Relaxed structures from a DFT study of interstitial Na at the threading edge (a-type) dislocation in SiC (P63mc)

They can include metastable forms and reference structures, such as a clean host or a free molecule. Learned potentials proposed many of the starting structures, and made any amorphous part.

The defect in the dipole's cell (C240NaSi240, net moment 1 μB), relaxed in r2SCAN:
481
Lattice="13.9724 -16.1839 0.0157 16.7774 16.1839 -0.0009 0 0 10.0766" pbc="T T T"
Si 13.54 -5.882 0.01
Si 3.015 -3.271 0.005
Si 8.91 -3.337 0.013
Si 11.86 -3.197 0.019
Si 14.908 -3.137 0.025
Si 9.942 -0.526 0.022
Si 12.947 -0.439 0.045
Si 4.046 2.11 0.009
Si 7.636 2.095 0.03
Si 10.83 2.245 0.022
Si 13.904 2.331 0.033
Si 16.901 2.406 0.015
Si 8.998 4.911 0.008
Si 12.113 5.004 0.012
Si 15.168 5.059 0.007
Si 4.814 -0.774 0.077
Si 7.118 -0.809 0.117
Si 16.009 -0.37 0.06
Si 19.159 -0.242 0.067
C 22.6 2.485 1.821
C 19.686 2.608 1.822
C 14.844 -13.965 1.895
C 10.429 -11.253 1.88
C 13.496 -11.275 1.893
C 16.626 -11.312 1.905
C 9.001 -8.597 1.878
C 12.042 -8.605 1.89
C 15.12 -8.588 1.899
C 18.237 -8.571 1.904
C 21.335 -8.554 1.906
C 7.488 -6.015 1.875
C 10.512 -5.966 1.888
C 13.54 -5.9 1.901
C 16.63 -5.848 1.899
C 22.913 -5.784 1.894
C 19.778 -5.748 1.899
C 5.966 -3.473 1.851
C 8.918 -3.375 1.888
C 3.032 -3.263 1.886
C 11.863 -3.224 1.908
C 14.902 -3.154 1.921
C 18.054 -3.087 1.872
C 24.635 -3.087 1.895
C 21.429 -2.988 1.86
C 7.314 -0.772 1.938
C 4.688 -0.678 1.928
C 1.846 -0.492 1.872
C 10.038 -0.55 1.9
C 12.972 -0.45 1.928
C 15.99 -0.38 1.95
C 26.56 -0.412 1.881
C 29.605 -0.443 1.89
C 23.499 -0.317 1.85
C 18.969 -0.111 1.876
C 4.098 2.1 1.896
C 7.488 2.051 1.911
C 10.755 2.213 1.911
C 13.853 2.318 1.911
C 25.492 2.301 1.865
C 28.517 2.251 1.882
C 16.822 2.424 1.884
C 5.813 4.811 1.894
C 8.967 4.881 1.907
C 12.087 4.979 1.903
C 24.197 5.026 1.862
C 15.14 5.052 1.892
C 18.135 5.128 1.87
C 21.175 5.131 1.871
C 22.724 7.644 1.872
C 10.469 7.664 1.893
C 13.558 7.703 1.89
C 16.605 7.728 1.883
C 19.65 7.694 1.875
C 21.205 10.215 1.872
C 18.182 10.333 1.881
C 12.062 10.383 1.884
C 15.142 10.381 1.883
C 16.827 13.033 1.883
C 13.776 13.063 1.881
Si 13.214 -14.859 2.52
Si 11.921 -12.161 2.517
Si 15.017 -12.183 2.52
Si 10.503 -9.493 2.519
Si 13.568 -9.494 2.523
Si 16.671 -9.494 2.524
Si 19.789 -9.516 2.525
Si 9.007 -6.862 2.522
Si 5.951 -6.824 2.519
Si 12.039 -6.837 2.526
Si 15.103 -6.785 2.526
Si 18.223 -6.721 2.524
Si 21.338 -6.702 2.525
Si 4.457 -4.251 2.514
Si 7.462 -4.299 2.517
Si 10.434 -4.217 2.527
Si 13.427 -4.112 2.536
Si 16.533 -4.035 2.529
Si 23.005 -3.981 2.534
Si 26.158 -4.014 2.527
Si 19.75 -3.882 2.526
Si 5.988 -1.771 2.513
Si 8.738 -1.633 2.527
Si 3.201 -1.502 2.533
Si 11.575 -1.439 2.54
Si 17.731 -1.293 2.485
Si 24.967 -1.307 2.52
Si 28.026 -1.346 2.522
Si 5.694 0.989 2.477
Si 9.266 1.166 2.517
Si 2.369 1.257 2.503
Si 12.419 1.328 2.538
Si 15.445 1.414 2.539
Si 23.934 1.446 2.508
Si 26.931 1.359 2.513
Si 18.362 1.536 2.477
Si 4.203 3.915 2.502
Si 7.41 3.89 2.506
Si 10.58 4.018 2.523
Si 13.663 4.106 2.533
Si 25.65 4.071 2.509
Si 16.68 4.183 2.52
Si 22.661 4.231 2.512
Si 19.653 4.307 2.516
Si 8.928 6.714 2.519
Si 12.031 6.779 2.523
Si 15.095 6.822 2.522
Si 21.18 6.845 2.517
Si 24.236 6.761 2.514
Si 18.122 6.856 2.518
Si 19.67 9.416 2.519
Si 10.493 9.477 2.515
Si 13.592 9.486 2.517
Si 16.643 9.478 2.519
Si 15.268 12.149 2.515
Si 18.277 12.081 2.519
Si 17.075 14.807 2.512
Si 14.578 -1.359 2.561
Si 22.104 -1.368 2.58
Si 21.104 1.872 2.605
Na 20.157 -0.395 4.138
C 5.965 -1.861 4.33
C 17.933 -1.498 4.289
C 22.153 -1.398 4.323
C 21.128 1.726 4.337
C 13.262 -14.865 4.419
C 11.943 -12.169 4.413
C 15.035 -12.187 4.42
C 10.511 -9.501 4.41
C 13.576 -9.501 4.418
C 16.677 -9.498 4.426
C 19.792 -9.532 4.434
C 9.011 -6.872 4.405
C 5.948 -6.835 4.399
C 12.04 -6.846 4.417
C 15.098 -6.795 4.426
C 18.229 -6.731 4.431
C 21.349 -6.727 4.432
C 4.452 -4.279 4.386
C 7.463 -4.33 4.393
C 10.433 -4.24 4.411
C 13.417 -4.116 4.431
C 16.522 -4.056 4.434
C 23.027 -4.025 4.442
C 26.185 -4.024 4.426
C 19.801 -3.914 4.432
C 8.763 -1.71 4.407
C 3.244 -1.525 4.407
C 11.529 -1.465 4.433
C 28.087 -1.358 4.415
C 25.039 -1.311 4.408
C 5.644 1.061 4.42
C 9.237 1.171 4.435
C 2.407 1.26 4.414
C 12.349 1.323 4.444
C 26.981 1.348 4.406
C 23.978 1.42 4.387
C 15.31 1.494 4.444
C 18.25 1.571 4.383
C 4.208 3.922 4.411
C 7.402 3.862 4.42
C 10.564 4.008 4.427
C 13.628 4.116 4.432
C 25.665 4.06 4.402
C 16.653 4.199 4.415
C 22.677 4.221 4.388
C 19.635 4.271 4.393
C 8.925 6.696 4.421
C 12.027 6.772 4.422
C 15.09 6.82 4.416
C 21.175 6.831 4.393
C 24.242 6.761 4.399
C 18.119 6.85 4.401
C 19.669 9.406 4.396
C 10.505 9.458 4.418
C 13.603 9.479 4.413
C 16.652 9.472 4.406
C 15.296 12.139 4.406
C 18.297 12.07 4.398
C 17.13 14.791 4.407
C 14.527 -1.366 4.461
Si 14.876 -13.971 5.043
Si 10.442 -11.262 5.036
Si 13.51 -11.283 5.039
Si 16.632 -11.317 5.039
Si 9.004 -8.603 5.039
Si 12.046 -8.613 5.042
Si 15.12 -8.597 5.043
Si 18.238 -8.583 5.044
Si 21.337 -8.572 5.047
Si 7.485 -6.034 5.041
Si 10.507 -5.982 5.046
Si 13.533 -5.908 5.047
Si 16.62 -5.862 5.046
Si 19.794 -5.778 5.037
Si 22.932 -5.815 5.05
Si 5.962 -3.521 5.046
Si 3.057 -3.279 5.033
Si 18.089 -3.148 5.039
Si 24.673 -3.092 5.034
Si 21.501 -3.01 5.046
Si 4.799 -0.697 5.002
Si 29.671 -0.452 5.047
Si 23.561 -0.353 5.004
Si 26.631 -0.423 5.035
Si 7.478 2.01 5.046
Si 4.1 2.112 5.023
Si 28.553 2.241 5.038
Si 25.523 2.288 5.029
Si 19.691 2.522 5.021
Si 22.599 2.466 5.008
Si 5.813 4.798 5.032
Si 8.958 4.858 5.035
Si 12.068 4.98 5.047
Si 24.203 5.025 5.031
Si 15.122 5.056 5.049
Si 18.137 5.119 5.041
Si 21.167 5.103 5.02
Si 22.719 7.63 5.034
Si 10.472 7.651 5.037
Si 13.56 7.699 5.04
Si 16.61 7.722 5.039
Si 19.651 7.685 5.034
Si 21.204 10.2 5.038
Si 18.194 10.325 5.034
Si 12.079 10.374 5.033
Si 15.159 10.374 5.035
Si 16.862 13.024 5.033
Si 13.816 13.057 5.028
Si 8.908 -3.429 5.053
Si 11.837 -3.24 5.055
Si 14.891 -3.159 5.061
Si 7.281 -1.034 5.106
Si 9.956 -0.564 5.076
Si 1.923 -0.502 5.054
Si 12.874 -0.45 5.08
Si 10.72 2.211 5.056
Si 13.77 2.347 5.072
Si 16.759 2.458 5.051
Si 15.693 -0.18 5.209
Si 18.028 -0.044 5.266
C 14.864 -13.968 6.937
C 13.502 -11.272 6.929
C 16.624 -11.31 6.934
C 10.437 -11.249 6.921
C 9.006 -8.582 6.919
C 12.042 -8.597 6.928
C 15.116 -8.589 6.936
C 18.234 -8.583 6.942
C 21.333 -8.56 6.946
C 7.489 -6.002 6.915
C 10.501 -5.948 6.927
C 13.528 -5.897 6.938
C 16.619 -5.857 6.942
C 19.762 -5.759 6.937
C 22.889 -5.753 6.948
C 5.959 -3.5 6.907
C 8.877 -3.355 6.919
C 3.047 -3.279 6.903
C 11.822 -3.217 6.938
C 14.864 -3.165 6.949
C 18.007 -3.088 6.939
C 24.611 -3.068 6.932
C 21.329 -2.881 6.938
C 5.135 -0.785 6.876
C 6.771 -0.81 6.892
C 2.041 -0.508 6.937
C 26.609 -0.418 6.925
C 29.686 -0.45 6.935
C 18.786 -0.29 6.942
C 23.554 -0.339 6.887
C 4.102 2.113 6.926
C 7.569 2.088 6.944
C 28.54 2.247 6.926
C 25.513 2.301 6.913
C 16.823 2.381 6.943
C 22.611 2.533 6.873
C 19.713 2.578 6.882
C 5.823 4.792 6.934
C 8.982 4.898 6.931
C 12.089 4.994 6.94
C 15.145 5.048 6.934
C 24.201 5.05 6.909
C 18.145 5.126 6.916
C 21.172 5.167 6.889
C 10.466 7.679 6.932
C 13.562 7.711 6.93
C 16.61 7.733 6.921
C 19.646 7.711 6.91
C 22.723 7.665 6.91
C 21.201 10.222 6.911
C 18.186 10.34 6.914
C 12.059 10.396 6.926
C 15.15 10.389 6.922
C 16.854 13.035 6.916
C 13.788 13.068 6.917
C 9.79 -0.55 6.953
C 12.828 -0.454 6.965
C 10.767 2.234 6.953
C 13.829 2.315 6.967
C 15.782 -0.388 7.074
Si 4.585 -2.493 7.546
Si 23.084 -2.086 7.544
Si 25.159 0.537 7.543
Si 22.294 0.825 7.495
Si 20.05 0.882 7.506
Si 24.115 3.314 7.539
Si 21.175 3.469 7.528
Si 15.388 13.962 7.548
Si 16.518 -13.112 7.567
Si 13.354 -13.049 7.561
Si 11.988 -10.37 7.559
Si 15.08 -10.391 7.562
Si 18.224 -10.435 7.566
Si 8.96 -10.318 7.556
Si 7.489 -7.718 7.559
Si 10.524 -7.705 7.562
Si 13.569 -7.689 7.564
Si 16.663 -7.675 7.564
Si 19.778 -7.623 7.564
Si 5.961 -5.184 7.563
Si 8.967 -5.101 7.569
Si 11.974 -5.004 7.568
Si 15.032 -4.965 7.57
Si 18.143 -4.902 7.559
Si 24.493 -4.869 7.558
Si 21.317 -4.788 7.556
Si 7.348 -2.55 7.572
Si 10.249 -2.331 7.573
Si 13.257 -2.247 7.58
Si 16.312 -2.189 7.588
Si 26.264 -2.191 7.555
Si 19.478 -2.058 7.552
Si 3.759 0.339 7.566
Si 8.08 0.336 7.594
Si 0.565 0.446 7.556
Si 11.204 0.458 7.59
Si 14.216 0.538 7.647
Si 28.214 0.48 7.56
Si 5.831 2.924 7.572
Si 9.106 3.092 7.569
Si 12.245 3.207 7.585
Si 27.068 3.171 7.553
Si 15.283 3.277 7.583
Si 18.227 3.394 7.556
Si 7.38 5.768 7.556
Si 10.506 5.863 7.563
Si 13.597 5.928 7.566
Si 22.708 5.95 7.55
Si 16.63 5.983 7.562
Si 19.653 5.994 7.553
Si 21.189 8.509 7.555
Si 8.903 8.586 7.556
Si 12.017 8.599 7.556
Si 15.095 8.619 7.557
Si 18.142 8.596 7.555
Si 19.733 11.16 7.555
Si 13.638 11.289 7.55
Si 16.708 11.266 7.553
Si 18.43 13.903 7.553
Si 17.204 0.628 7.669
C 8.951 -10.311 9.438
C 7.492 -7.7 9.438
C 5.966 -5.153 9.434
C 4.529 -2.478 9.429
C 7.407 -2.508 9.437
C 3.572 0.367 9.435
C 8.283 0.377 9.449
C 25.036 0.55 9.437
C 22.024 0.846 9.393
C 20.388 0.894 9.394
C 27.033 3.183 9.44
C 24.09 3.321 9.411
C 18.27 3.401 9.421
C 21.186 3.526 9.397
C 16.641 5.989 9.446
C 19.656 6.014 9.433
C 22.713 5.971 9.428
C 21.194 8.523 9.437
C 15.091 8.626 9.45
C 18.137 8.605 9.443
C 19.718 11.167 9.444
C 13.618 11.297 9.447
C 16.69 11.276 9.447
C 18.38 13.915 9.444
C 15.339 13.97 9.443
C 14.44 -15.725 9.455
C 16.488 -13.102 9.47
C 13.318 -13.039 9.456
C 11.976 -10.36 9.452
C 15.07 -10.382 9.463
C 18.224 -10.436 9.472
C 10.525 -7.696 9.45
C 13.571 -7.677 9.462
C 16.667 -7.667 9.466
C 19.777 -7.612 9.469
C 22.874 -7.592 9.472
C 8.985 -5.082 9.451
C 11.99 -4.985 9.464
C 15.05 -4.945 9.471
C 18.158 -4.888 9.457
C 24.479 -4.861 9.461
C 21.319 -4.789 9.459
C 10.303 -2.305 9.462
C 13.316 -2.228 9.478
C 16.397 -2.173 9.487
C 26.215 -2.186 9.457
C 19.583 -2.056 9.474
C 23.035 -2.09 9.45
C 11.33 0.481 9.471
C 28.132 0.49 9.451
C 14.356 0.56 9.518
C 17.41 0.643 9.506
C 5.834 2.883 9.469
C 9.141 3.108 9.476
C 12.292 3.221 9.478
C 15.334 3.291 9.463
C 7.381 5.77 9.463
C 10.517 5.873 9.465
C 13.611 5.937 9.459
C 12.013 8.607 9.454
Si 21.331 -2.925 10.043
Si 23.351 -0.292 10.049
Si 22.555 2.526 10.028
Si 19.794 2.571 10.038
Si 14.814 -13.961 10.082
Si 13.482 -11.265 10.079
Si 16.608 -11.304 10.085
Si 10.417 -11.239 10.073
Si 8.998 -8.575 10.076
Si 12.037 -8.589 10.08
Si 15.114 -8.58 10.082
Si 18.233 -8.577 10.082
Si 21.331 -8.551 10.085
Si 7.488 -5.98 10.08
Si 10.51 -5.941 10.084
Si 16.632 -5.84 10.082
Si 19.76 -5.756 10.076
Si 22.888 -5.748 10.072
Si 5.96 -3.437 10.065
Si 18.055 -3.065 10.069
Si 24.584 -3.056 10.071
Si 1.911 -0.496 10.066
Si 26.509 -0.403 10.07
Si 29.602 -0.439 10.08
Si 25.46 2.313 10.06
Si 28.49 2.256 10.074
Si 5.823 4.792 10.072
Si 24.183 5.049 10.062
Si 18.171 5.129 10.071
Si 21.178 5.188 10.073
Si 10.471 7.686 10.075
Si 13.564 7.719 10.077
Si 16.614 7.737 10.077
Si 19.65 7.724 10.075
Si 22.727 7.677 10.073
Si 21.205 10.243 10.076
Si 18.175 10.345 10.076
Si 12.048 10.405 10.068
Si 15.137 10.396 10.073
Si 16.817 13.046 10.074
Si 13.753 13.079 10.067

The defect in the dipole's cell (C240NaSi240, charge -1), relaxed in r2SCAN:
481
Lattice="13.9724 -16.1839 0.0157 16.7774 16.1839 -0.0009 0 0 10.0766" pbc="T T T"
Si 13.545 -5.879 0.011
Si 3.015 -3.271 0.003
Si 8.915 -3.337 0.013
Si 11.868 -3.194 0.022
Si 14.919 -3.131 0.032
Si 9.948 -0.526 0.026
Si 19.157 -0.232 0.036
Si 4.043 2.109 0.007
Si 7.635 2.092 0.031
Si 10.829 2.245 0.026
Si 13.902 2.336 0.044
Si 16.897 2.407 0.015
Si 8.995 4.909 0.009
Si 12.108 5.006 0.014
Si 15.165 5.06 0.007
Si 4.817 -0.773 0.076
Si 7.122 -0.811 0.117
Si 12.955 -0.435 0.06
Si 16.023 -0.365 0.087
C 19.008 -0.084 1.841
C 22.57 2.462 1.821
C 19.685 2.606 1.82
C 14.839 -13.966 1.893
C 10.423 -11.253 1.878
C 13.492 -11.275 1.891
C 16.622 -11.314 1.903
C 8.998 -8.599 1.876
C 12.042 -8.604 1.889
C 15.12 -8.588 1.898
C 18.236 -8.577 1.902
C 21.336 -8.562 1.904
C 7.489 -6.015 1.874
C 10.514 -5.967 1.889
C 13.545 -5.896 1.902
C 16.637 -5.848 1.9
C 19.785 -5.765 1.895
C 22.909 -5.777 1.892
C 5.968 -3.473 1.851
C 8.923 -3.377 1.889
C 3.033 -3.262 1.885
C 11.87 -3.222 1.911
C 14.917 -3.147 1.927
C 18.086 -3.113 1.86
C 24.629 -3.086 1.89
C 21.412 -2.976 1.86
C 7.321 -0.778 1.936
C 4.69 -0.677 1.927
C 10.044 -0.551 1.905
C 1.845 -0.492 1.87
C 12.983 -0.448 1.942
C 26.547 -0.413 1.879
C 29.6 -0.443 1.887
C 23.474 -0.318 1.851
C 7.483 2.048 1.911
C 4.092 2.1 1.895
C 10.753 2.214 1.915
C 13.849 2.329 1.919
C 25.482 2.302 1.86
C 28.51 2.251 1.879
C 16.816 2.432 1.881
C 5.81 4.807 1.893
C 8.965 4.878 1.908
C 12.082 4.984 1.905
C 24.184 5.018 1.86
C 15.136 5.057 1.893
C 18.135 5.131 1.867
C 21.171 5.131 1.865
C 22.722 7.644 1.869
C 10.465 7.667 1.892
C 13.555 7.707 1.89
C 16.604 7.731 1.881
C 19.65 7.696 1.873
C 21.206 10.216 1.871
C 18.182 10.335 1.879
C 12.06 10.385 1.881
C 15.14 10.384 1.881
C 16.826 13.034 1.881
C 13.773 13.065 1.877
C 16.022 -0.361 1.976
Si 13.206 -14.858 2.517
Si 11.916 -12.161 2.515
Si 15.012 -12.184 2.518
Si 10.501 -9.493 2.517
Si 13.568 -9.493 2.522
Si 16.671 -9.495 2.523
Si 19.788 -9.52 2.524
Si 9.008 -6.863 2.52
Si 5.951 -6.825 2.517
Si 12.044 -6.834 2.526
Si 15.11 -6.78 2.526
Si 18.228 -6.725 2.523
Si 21.341 -6.71 2.523
Si 7.465 -4.299 2.516
Si 4.459 -4.25 2.513
Si 10.442 -4.216 2.528
Si 13.442 -4.103 2.54
Si 16.552 -4.025 2.532
Si 22.991 -3.958 2.526
Si 26.15 -4.011 2.522
Si 19.762 -3.899 2.531
Si 5.992 -1.77 2.513
Si 8.745 -1.636 2.528
Si 3.202 -1.5 2.531
Si 11.588 -1.437 2.548
Si 17.889 -1.337 2.532
Si 24.935 -1.308 2.514
Si 28.015 -1.344 2.518
Si 5.687 0.993 2.477
Si 9.268 1.165 2.52
Si 2.364 1.258 2.501
Si 12.423 1.331 2.546
Si 23.918 1.441 2.499
Si 26.919 1.357 2.509
Si 18.357 1.544 2.48
Si 4.2 3.914 2.5
Si 7.408 3.888 2.506
Si 10.578 4.017 2.525
Si 13.659 4.111 2.538
Si 25.641 4.068 2.505
Si 16.678 4.186 2.518
Si 22.643 4.208 2.506
Si 19.653 4.297 2.51
Si 8.927 6.71 2.518
Si 12.027 6.782 2.523
Si 15.093 6.824 2.521
Si 21.178 6.841 2.513
Si 24.23 6.755 2.511
Si 18.121 6.855 2.515
Si 19.67 9.417 2.516
Si 10.487 9.483 2.512
Si 13.589 9.488 2.515
Si 16.642 9.48 2.517
Si 18.277 12.083 2.517
Si 15.265 12.152 2.512
Si 17.072 14.808 2.509
Si 14.615 -1.346 2.581
Si 21.966 -1.285 2.579
Si 15.445 1.418 2.552
Si 21.067 1.759 2.588
C 5.97 -1.858 4.33
C 18.27 -1.546 4.253
C 22.181 -1.436 4.303
C 21.121 1.739 4.334
C 13.257 -14.864 4.416
C 11.94 -12.169 4.41
C 15.031 -12.189 4.418
C 10.511 -9.5 4.408
C 13.576 -9.5 4.417
C 16.675 -9.502 4.425
C 19.792 -9.539 4.433
C 9.013 -6.871 4.404
C 5.949 -6.833 4.398
C 12.046 -6.843 4.418
C 15.105 -6.791 4.425
C 21.362 -6.753 4.43
C 18.233 -6.744 4.43
C 4.454 -4.276 4.385
C 7.468 -4.329 4.393
C 10.442 -4.239 4.413
C 13.432 -4.109 4.435
C 16.551 -4.043 4.434
C 19.835 -3.988 4.434
C 23.037 -4.035 4.434
C 26.186 -4.023 4.422
C 8.77 -1.711 4.409
C 3.246 -1.523 4.406
C 11.537 -1.461 4.44
C 28.085 -1.357 4.412
C 25.042 -1.315 4.401
C 5.635 1.062 4.419
C 9.233 1.169 4.438
C 2.401 1.26 4.412
C 26.976 1.348 4.402
C 23.973 1.417 4.38
C 18.242 1.573 4.368
C 4.203 3.92 4.41
C 7.4 3.858 4.42
C 10.562 4.007 4.43
C 13.617 4.132 4.437
C 25.662 4.06 4.399
C 16.649 4.207 4.413
C 22.673 4.222 4.382
C 19.631 4.278 4.386
C 8.928 6.687 4.421
C 12.024 6.777 4.422
C 15.088 6.826 4.415
C 21.174 6.833 4.39
C 24.241 6.761 4.396
C 18.118 6.856 4.399
C 19.67 9.409 4.394
C 10.508 9.456 4.415
C 13.603 9.482 4.411
C 16.651 9.476 4.404
C 15.296 12.142 4.404
C 18.297 12.073 4.397
C 17.128 14.792 4.405
C 14.546 -1.352 4.478
C 12.342 1.326 4.452
C 15.28 1.531 4.452
Na 20.375 -0.355 4.876
Si 14.87 -13.972 5.04
Si 10.437 -11.262 5.033
Si 13.507 -11.282 5.037
Si 16.628 -11.318 5.037
Si 9.003 -8.603 5.036
Si 12.047 -8.611 5.04
Si 15.122 -8.593 5.041
Si 18.237 -8.587 5.042
Si 21.342 -8.583 5.045
Si 7.487 -6.034 5.04
Si 10.512 -5.98 5.046
Si 13.542 -5.901 5.048
Si 16.633 -5.853 5.042
Si 19.809 -5.808 5.035
Si 22.935 -5.822 5.044
Si 5.965 -3.519 5.045
Si 3.058 -3.277 5.032
Si 18.156 -3.146 5.025
Si 24.67 -3.095 5.028
Si 21.504 -3.043 5.028
Si 4.802 -0.694 5.001
Si 29.667 -0.452 5.044
Si 23.563 -0.363 4.992
Si 26.626 -0.424 5.029
Si 7.478 2.008 5.047
Si 4.095 2.112 5.022
Si 28.546 2.241 5.034
Si 25.513 2.285 5.023
Si 16.755 2.457 5.044
Si 19.675 2.523 5.003
Si 22.589 2.465 4.998
Si 5.811 4.795 5.032
Si 8.959 4.855 5.035
Si 12.064 4.987 5.05
Si 24.197 5.023 5.026
Si 15.119 5.059 5.048
Si 18.133 5.121 5.036
Si 21.163 5.101 5.014
Si 22.718 7.63 5.031
Si 10.471 7.651 5.035
Si 13.558 7.702 5.039
Si 16.609 7.725 5.036
Si 19.65 7.686 5.031
Si 21.205 10.202 5.036
Si 18.194 10.327 5.032
Si 12.078 10.375 5.03
Si 15.157 10.376 5.033
Si 16.861 13.025 5.03
Si 13.813 13.058 5.024
Si 8.915 -3.43 5.054
Si 11.85 -3.236 5.058
Si 14.914 -3.144 5.064
Si 7.288 -1.036 5.107
Si 9.964 -0.564 5.079
Si 1.921 -0.502 5.052
Si 12.892 -0.449 5.088
Si 10.72 2.21 5.061
Si 13.758 2.363 5.079
Si 15.696 -0.13 5.247
Si 17.948 -0.092 5.177
C 14.858 -13.968 6.935
C 13.498 -11.273 6.927
C 16.62 -11.312 6.933
C 10.433 -11.249 6.919
C 9.005 -8.582 6.917
C 12.042 -8.597 6.927
C 15.116 -8.59 6.935
C 18.233 -8.589 6.941
C 21.333 -8.567 6.945
C 7.49 -6.002 6.915
C 10.504 -5.948 6.928
C 13.532 -5.896 6.939
C 16.622 -5.858 6.94
C 19.765 -5.774 6.937
C 22.888 -5.755 6.944
C 5.961 -3.5 6.907
C 8.88 -3.355 6.919
C 3.047 -3.278 6.902
C 11.827 -3.216 6.942
C 18.012 -3.095 6.934
C 24.609 -3.069 6.927
C 21.33 -2.884 6.924
C 5.135 -0.786 6.875
C 6.772 -0.811 6.892
C 2.039 -0.508 6.935
C 26.602 -0.417 6.92
C 29.682 -0.449 6.932
C 18.749 -0.277 6.916
C 23.544 -0.339 6.878
C 4.098 2.112 6.925
C 7.566 2.086 6.946
C 28.534 2.247 6.923
C 25.505 2.3 6.909
C 16.813 2.383 6.94
C 22.601 2.532 6.866
C 19.701 2.589 6.87
C 5.82 4.788 6.933
C 8.979 4.896 6.932
C 12.083 4.997 6.943
C 24.197 5.048 6.905
C 15.14 5.052 6.934
C 18.139 5.13 6.913
C 21.168 5.169 6.884
C 10.463 7.68 6.931
C 13.559 7.714 6.929
C 16.608 7.737 6.919
C 19.645 7.713 6.907
C 22.722 7.666 6.907
C 21.201 10.224 6.909
C 18.186 10.342 6.912
C 12.057 10.397 6.924
C 15.148 10.391 6.92
C 16.853 13.036 6.914
C 13.786 13.069 6.914
C 14.87 -3.166 6.953
C 9.788 -0.55 6.955
C 12.819 -0.45 6.975
C 10.761 2.236 6.958
C 13.816 2.318 6.977
C 15.742 -0.386 7.117
Si 4.586 -2.493 7.545
Si 23.077 -2.088 7.537
Si 19.456 -2.047 7.544
Si 25.147 0.535 7.539
Si 22.275 0.823 7.482
Si 20.012 0.894 7.502
Si 27.06 3.17 7.55
Si 24.104 3.311 7.536
Si 21.165 3.469 7.522
Si 22.703 5.949 7.547
Si 19.648 5.993 7.549
Si 13.635 11.29 7.548
Si 15.385 13.962 7.545
Si 16.513 -13.113 7.566
Si 13.348 -13.05 7.559
Si 11.985 -10.369 7.557
Si 15.077 -10.39 7.561
Si 18.222 -10.438 7.564
Si 8.955 -10.32 7.553
Si 7.488 -7.718 7.557
Si 10.523 -7.705 7.561
Si 13.571 -7.687 7.563
Si 16.664 -7.674 7.562
Si 19.779 -7.628 7.563
Si 5.963 -5.184 7.561
Si 8.97 -5.1 7.569
Si 11.979 -5.001 7.569
Si 15.038 -4.961 7.57
Si 18.148 -4.902 7.553
Si 24.49 -4.869 7.555
Si 21.313 -4.789 7.551
Si 7.351 -2.55 7.572
Si 10.255 -2.33 7.574
Si 13.265 -2.24 7.584
Si 16.309 -2.175 7.593
Si 26.258 -2.191 7.551
Si 3.758 0.339 7.564
Si 8.083 0.335 7.595
Si 0.561 0.445 7.553
Si 11.205 0.458 7.594
Si 28.207 0.479 7.557
Si 5.829 2.922 7.571
Si 9.105 3.091 7.572
Si 12.242 3.209 7.59
Si 15.276 3.276 7.583
Si 18.216 3.395 7.551
Si 7.379 5.765 7.556
Si 10.503 5.864 7.564
Si 13.594 5.929 7.566
Si 16.625 5.984 7.56
Si 21.188 8.509 7.553
Si 8.9 8.585 7.554
Si 12.014 8.6 7.555
Si 15.092 8.621 7.556
Si 18.14 8.597 7.553
Si 19.733 11.161 7.553
Si 16.707 11.267 7.551
Si 18.429 13.903 7.551
Si 14.21 0.534 7.671
Si 17.191 0.619 7.656
C 8.945 -10.312 9.435
C 7.491 -7.7 9.437
C 10.524 -7.696 9.449
C 5.966 -5.152 9.433
C 4.53 -2.478 9.429
C 7.41 -2.509 9.436
C 23.029 -2.091 9.445
C 3.571 0.366 9.433
C 8.283 0.376 9.45
C 25.027 0.548 9.433
C 28.127 0.489 9.448
C 22.014 0.844 9.376
C 20.383 0.904 9.373
C 27.027 3.183 9.437
C 24.08 3.319 9.409
C 18.264 3.406 9.417
C 21.18 3.527 9.391
C 16.637 5.992 9.444
C 19.653 6.016 9.429
C 22.71 5.971 9.425
C 21.193 8.524 9.435
C 15.088 8.628 9.448
C 18.135 8.607 9.441
C 19.718 11.168 9.442
C 13.616 11.298 9.444
C 16.689 11.277 9.445
C 18.379 13.915 9.442
C 15.337 13.97 9.44
C 14.437 -15.726 9.453
C 16.484 -13.104 9.468
C 13.313 -13.039 9.454
C 11.972 -10.36 9.45
C 15.067 -10.383 9.462
C 18.221 -10.44 9.471
C 13.571 -7.676 9.461
C 16.667 -7.669 9.465
C 19.777 -7.621 9.468
C 22.871 -7.592 9.471
C 8.986 -5.082 9.451
C 11.993 -4.984 9.465
C 15.055 -4.944 9.473
C 18.163 -4.894 9.451
C 24.476 -4.861 9.457
C 21.317 -4.789 9.455
C 10.307 -2.306 9.464
C 13.323 -2.225 9.483
C 16.407 -2.172 9.496
C 26.211 -2.185 9.452
C 19.583 -2.05 9.462
C 11.33 0.484 9.476
C 14.352 0.572 9.54
C 17.409 0.649 9.502
C 5.83 2.88 9.469
C 9.137 3.108 9.479
C 12.286 3.225 9.484
C 15.328 3.295 9.464
C 7.378 5.766 9.462
C 10.512 5.875 9.466
C 13.607 5.94 9.46
C 12.01 8.608 9.453
Si 21.321 -2.921 10.043
Si 22.543 2.52 10.028
Si 19.786 2.574 10.039
Si 14.809 -13.962 10.079
Si 13.478 -11.265 10.077
Si 16.605 -11.306 10.083
Si 10.412 -11.24 10.07
Si 8.996 -8.576 10.074
Si 12.037 -8.588 10.079
Si 15.114 -8.579 10.081
Si 18.233 -8.58 10.081
Si 21.329 -8.555 10.084
Si 7.49 -5.981 10.079
Si 10.513 -5.94 10.084
Si 16.637 -5.838 10.082
Si 19.761 -5.761 10.074
Si 22.883 -5.745 10.071
Si 5.962 -3.437 10.065
Si 18.062 -3.069 10.066
Si 24.576 -3.054 10.068
Si 1.909 -0.496 10.064
Si 26.499 -0.404 10.068
Si 29.597 -0.439 10.078
Si 23.335 -0.294 10.051
Si 25.45 2.312 10.057
Si 28.483 2.255 10.071
Si 5.82 4.789 10.071
Si 24.176 5.045 10.06
Si 18.167 5.13 10.069
Si 21.174 5.186 10.07
Si 10.467 7.688 10.074
Si 13.561 7.721 10.076
Si 16.611 7.738 10.075
Si 19.648 7.724 10.073
Si 22.725 7.676 10.071
Si 21.205 10.243 10.075
Si 18.174 10.345 10.074
Si 12.044 10.407 10.065
Si 15.134 10.398 10.071
Si 16.815 13.047 10.071
Si 13.748 13.081 10.064
